Computed values

1. O interstitial near the amorphous Al₂O₃/amorphous In₃GaZn₂O₈ interface, distance to interface 1 = 1.3 Å, in a-Al₂O₃, CN(O) = 2 at q = +2, CN(Al) = 3 at q = -2: HSE (remark: one site in one model; this method missed its lab check) isotropic HFCC (17O) of the atom with the largest spin population, charge state +1 -51.6 MHz
2. Zn on Hf's site near the interface of amorphous HfO2 on amorphous In3GaZn2O8, 0.9 Å into the amorphous HfO2 from interface 2, at a site bonded to 8 O: HSE (remark: one site in one model; this method missed its lab check) isotropic HFCC (17O) of the atom with the largest spin population, charge state -1 -46.6 MHz